Simulation summary

crystal, symmetry, theory, remark, CaF2–MgF2 mixing energy (Fm-3m endmembers as reference) [meV/atom]
CaF8Mg3, "Pm-3m, cubic", WC, doubtful: it includes the strain energy of another functional's geometry, 33.44
Ca3F8Mg, "Pm-3m, cubic", r²SCAN+D4, doubtful: it includes the strain energy of another functional's geometry, 35.30